Simulation summary

Si₂₂C₂₂O₃₃H₆₆ model of organosilicate glass (SiCOH) with a methyl-to-silicon ratio of 1, reaction Si-CH3 + H2O → Si-OH + CH4 of one molecule with one Si-CH3 bond, attack at the Si of one SiO3C1 unit, 1.84 Å bond taken as typical, leaving C attached to 3 H and 1 Si at 109°, 112° and 112° to this bond by PBE0-D3(BJ) on r²SCAN+rVV10 geometries (remark: not checked against measurements; the glass is a bond-switching model) → initial-state energy (molecule next to the bond) referenced to the free gas and the bare glass -0.23 eV
β-Si3N4 (space group P63/m), interstitial O, net spin 0 μB at charge 0 and 1 μB at charge -1 by DD-r²SCAN (remark: one charge is never the lowest (negative U)) → (0/−1) thermodynamic transition level above the valence band edge 2.91 eV, (0/−1) thermodynamic transition level below the conduction band edge 4.04 eV